Calculated properties

r²SCAN predicts that dilute-limit Cu incorporation in LaIrIn2 (Cmcm) (remark: it replaces Ir; with a chemical potential of -0.8 eV for the replaced atom) has a heat of solution from its element of 0.29 eV.